Calculated properties

At the r²SCAN level, Mg4Pt2AlGe [P-6m2, hexagonal] shows an elastic stiffness constant C11 of 214 GPa, an elastic stiffness constant C12 of 97.1 GPa, an elastic stiffness constant C13 of 32.5 GPa, an elastic stiffness constant C33 of 165 GPa and an elastic stiffness constant C44 of 55.5 GPa.
At the r²SCAN level, calciborite (calcium metaborate) [Pccn, orthorhombic] shows an elastic stiffness constant C44 of 38.7 GPa, an elastic stiffness constant C55 of 92.1 GPa and an elastic stiffness constant C66 of 39.5 GPa.
At the r²SCAN level, SrAg2InAl [Imm2, orthorhombic] shows an elastic stiffness constant C44 of 17.8 GPa, an elastic stiffness constant C55 of 23.9 GPa and an elastic stiffness constant C66 of 13.7 GPa.
At the r²SCAN level, Li2Cu2TeO6 [C2/m, monoclinic] shows an elastic stiffness constant C46 of -8.2 GPa.